Calculated properties

Task: estimate the r²SCAN+rVV10 result for Si(OEt)4 adsorbed on bare Ru(0001) (associative (non-dissociative) adsorption at 0.99 nm⁻²) (remark: this method missed its lab check).
Answer: adsorption energy (negative if bound) -2.06 eV

Q: What does PBEsol ΔSCF on r²SCAN geometries give for the complex formed by the hydrogen interstitial and carbon incorporated on the arsenic sublattice in zinc-blende GaAs (charge 0, atom: Ga with 1 C at 2.04 Å and 3 As at 2.47 to 2.52 Å, 2.0 Å from the defect) (remark: such values missed their lab check, which had only other elements; one k-point can split like atoms by about 0.3 eV)?
A: The Ga 2p BE shift vs. pristine crystal is -0.13 eV.

Q: What does rev-vdW-DF2 give for the fragmentation of adsorbed SiHCH3 into CH3 and SiH adspecies on Si-terminated TiSi2(111), Strukturbericht C54?
A: The r(C···Si) of the scissile bond in the transition structure is 2.19 angstrom, the abs(ν_imag) at the TS, rigid slab is 245 1/cm, the q_ads(TS), net Bader charge is -0.40 e and the change in forward activation energy on including zero-point energy is -0.02 eV.

Q: What does HSE06-D3(BJ)//r²SCAN+rVV10 give for the etch step (*Ge)(*Si)SiF2 + F2(g) → (*Ge)SiF3 + *SiF (F2 breaking the Si-Si back bond; once the site has reacted with 1 F2; Ge in place of one of the site's Si neighbours) on Si(100)-(2×1):F with one F per dimer atom (1.18 nm² slab model) (remark: its k-points omit Γ, so the gap may be too wide)?
A: The calculated initial thin-slab band gap including surface states is 1.91 eV, the vacuum-referenced highest occupied eigenvalue of the slab prior to the step is -7.09 eV, the slab LUMO energy vs. vacuum before the reaction step is -5.18 eV, the calculated HOMO–LUMO gap of the thin slab after the step (including surface states, any gaseous product removed) is 2.08 eV, the vacuum-referenced energy of the slab's highest occupied state after reaction and desorption of any volatile product is -7.21 eV and the lowest unoccupied eigenvalue of the reacted slab, referenced to the vacuum level, with no gas-phase products present is -5.13 eV.

Q: What does RPBE//rev-vdW-DF2 give for Al(Me-amd)(C2H5)* → Al(Me-amd)* + C2H5* on the Al/Ir-terminated IrAl(110) surface (Me-amd: N,N'-dimethylacetamidinate) (remark: this method puts whole depositions too far uphill)?
A: The reaction energy relative to isolated adsorbed species, without coadsorbate interactions is -0.88 eV.

Q: What does r²SCAN+rVV10 give for Sn adatom defect on a suspended 1T-SnS2 monolayer (remark: such values missed their lab check)?
A: The E(2+/+) - E_VBM is 0.75 eV, the E_CBM - E(2+/+) is 1.21 eV and the ε(+2/+1) vs. vacuum is -6.37 eV.

Task: estimate the ωB97X-D3(BJ) result for gaseous PdCp (name: (cyclopentadienyl)palladium) (remark: a structure keeps a stray imaginary mode).
Answer: q_Hirshfeld(Pd) 0.45 e, q_Hirshfeld(Cp) -0.45 e, unpaired spin population on palladium from Hirshfeld analysis 0.63 and Hirshfeld spin population ρ_s(Cp) 0.37

Task: estimate the ωB97M-V//ωB97X-D3(BJ) result for gaseous BF2(NH3) (name: amminedifluoroboron).
Answer: B 2s character of the added electron's orbital in the dissociated anion 51 %, B 2p character of the added electron's orbital in the dissociated anion 21 %, F 2p character of the added electron's orbital in the dissociated anion 11 %, proportion of the fragmented anion's extra-electron orbital not accounted for by shells occupied in the isolated atoms 12 % and root-mean-square (RMS) radius of the attached electron's orbital in the fragmented anion 1.7 angstrom

Task: estimate the HSE06 result for V_O near the a-SiO2/a-InGaZnO4 interface, model 2 (at a depth of 0.5 Å in amorphous SiO2 from interface 2, with 1 Si and 2 Zn nearest neighbors) (remark: one site in one model; a metastable level; includes a wider rearrangement of the stack; this method missed its lab check).
Answer: +1/0 trap level above the valence band edge of amorphous InGaZnO4 2.09 eV, E_c − E(+1/0), amorphous InGaZnO4 0.53 eV, +1/0 trap level above the valence band edge of amorphous SiO2 2.85 eV and E_c − E(+1/0), amorphous SiO2 4.63 eV

Task: estimate the r2SCAN result for an O atom (bonded to 3 In and 1 Zn; 2.98 Å from the defect) at an O vacancy holding one H (charge +1; as H on metal; the missing O was bonded to 3 In; nearest metals In at 2.1 Å, In at 2.2 Å, In at 2.4 Å, In at 3.1 Å and In at 3.2 Å) in amorphous In-Ga-Zn oxide (In:Ga:Zn = 4:2:3) (remark: not checked against measurements; a learned potential made the glass; without the cell's charged background, about 0.2 eV higher per unit of positive charge; with the core hole its sign may differ).
Answer: initial-state O 1s core-level binding energy shift relative to the O average in the defect-free film 0.01 eV and O 1s binding energy shift in the initial-state approximation, relative to the same atom without the defect 0.22 eV

Task: estimate the TASK on r²SCAN geometries result for hexagonal SiC (4H, P6₃mc) containing 7.6×10²⁰ Al atoms/cm³ in place of 1.56% of the Si atoms (uncharged dopants in a regular array, each on a hexagonal site next to 4 carbon atoms, r2SCAN lattice as before doping, 3m symmetry at the dopant, SOC ignored) (remark: not checked against measurements; another form is close in energy, and other methods may prefer it).
Answer: number of valence-band holes per acceptor 1

Q: What does PBE0-D3(BJ) give for gaseous AgCl(thf) (thf: tetrahydrofuran)?
A: The central-atom-to-ligand Ag-Cl distance is 2.272 angstrom, the central-atom-to-ligand Ag-O distance is 2.173 angstrom, the intrinsic atomic orbital (IAO) charge of the central Ag atom is 0.54 e and the Bader charge of the central Ag atom is 0.52 e.